r²SCAN+rVV10 run on non-polar orthorhombic (Pbcn) HfO2 with N on 3.12% of the anion sites and compensating vacancies on 1.56% of the O sites, clamped to the polar phase's (001) plane at -2% biaxial strain, in its own lowest orientation, Hf32O61N2 cell finished: average QTAIM atomic charge of Hf = 2.71 e, average QTAIM atomic charge of O = -1.37 e, average QTAIM atomic charge of N = -1.68 e